Computed values

r2SCAN molecular dynamics predicts that one impact of a neutral 25 eV Ne atom on initially bare Si(100), with buckled dimers (p(2×2)), after adding 13.5 F per nm² (incident along the normal, on a line that passes 0.72 Å from F 1.0 Å above the top and 1.81 Å from Si 0.2 Å below the top, slab at 0 K) (remark: one trajectory, not a mean) has a kinetic energy of all atoms neither sputtered nor reflected at the end of the run (491 fs) of 7.99 eV, a ΔPE at the last time step (491 fs) of 5.93 eV and a dissipated energy E_diss from damping that mimics the surrounding solid (end of run, 491 fs) of 8.85 eV.

RPBE//r2SCAN+rVV10 gives the reaction OH* + H2O2 → OOH* + H2O (surface group's replacement) on hydroxylated wurtzite ZnO(0001), with 5.6 bridging OH per nm² (1.08 nm² cell) (remark: not checked against measurements; the polar slab has an unscreened field; the product isn't quite the equation's) a reaction energy from separated reactants to separated products of -0.51 eV, an E_rxn with the gaseous product still adsorbed, relative to the separated reactants of -0.93 eV and a product desorption energy of 0.42 eV.

HSE06 on r2SCAN geometries predicts that interstitial W in amorphous SiO₂ (charge +3, Fermi level at the gap centre, ⟨lowest-energy site⟩ averaged over the simulation cells) (remark: not checked against measurements; a learned potential made the glass) has a formation energy with μ_W set to the energy of an isolated W atom of 0.75 eV.

r²SCAN predicts that wurtzite GaN co-doped with Ca (25% of cation sites) and Nb (12.5% of cation sites) (zero stress, single Ga₃₀Ca₁₂Nb₆N₄₈ SQS, monodomain state) (remark: the same calculation in r2SCAN+rVV10 missed its lab check; functionals disagree widely) has a piezoelectric charge coefficient (d33) of 3.3 pm/V and an effective piezoelectric coefficient d33,f of a clamped film along c of -0.50 pm/V.

r²SCAN gives the Sn(Hf)-Sn(Hf) associate in m-HfO₂ (charge -2, atom: Sn with 6 O at 1.98 to 2.14 Å, part of the defect) a ground-state q_Bader(Sn) of 2.54 e.

r2SCAN+rVV10 predicts that Ge(100)-(2×1) passivated with one H per dimer atom (two per dimer) at an adsorbed HF coverage of 1.6 per nm² (1.28 nm² slab cell) (remark: a rebuilt layer, which a real surface needn't reach; from a provisional projection) has an ICOHP(H-Ge), mean for added H bonded to 1 Ge of -5.94 eV and a mean hydrogen–germanium bond order (ICOBI) for added hydrogen bound to 1 Ge of 0.94.

HSE06 + one-dimensional multiphonon theory predicts that N(O) in zircon-type O₄SiZr (overall spin moment 0 μB when the defect charge is +1, 1 μB when it is 0) (remark: one charge is never the lowest (negative U); the same atoms are lower as another defect; a lower electronic state was found; the carrier changes its orbital on the way; one vibration describes it poorly; other routes probably dominate; such values missed their lab check badly, and real capture can be far faster) has a hole capture cross section by direct multiphonon emission at 300 K for the defect in charge state 0 of 1.7e-19 cm², a hole capture cross section by direct multiphonon emission at 150 K for the defect in charge state 0 of 9.9e-23 cm², a hole capture cross section by direct multiphonon emission at 450 K for the defect in charge state 0 of 2.7e-18 cm², a hole trapping coefficient at 300 K via direct multiphonon emission, trap charge state 0 prior to capture of 1e-12 cm³/s and an E_a of the hole-capture cross-section σ_p(T) around 300 K (initial charge state q = 0) of 0.21 eV.

r2SCAN+rVV10 gives the band of the symmetric C-H stretch of CH3 bonded to Al (one mode per cell) at the reacting site after the step AlMe3 → AlMe2* + Me* on uncovered (110) face of molybdenum (1.1 nm² per periodic cell) (remark: such values missed their lab check in r2SCAN+rVV10; the product may have lower forms) a harmonic frequency ω of 2998 cm^-1, an anharmonic wavenumber estimated from a Morse potential of 2869 cm^-1 and a harmonic vibrational frequency upon H-to-D isotopic substitution of 2150 cm^-1.